Simulation summary

According to PET-OMat-S (machine-learned potential), Sn4Zn4S7Se (P3m1) (remark: doubtful: it includes the strain energy of another functional's geometry) has a ΔEf of -0.50 eV atom⁻¹. According to TASK, tetragonal InAlB2N4 (I-42m) (remark: doubtful) has a hole effective mass (harmonic mean over directions) of 0.632 m_0.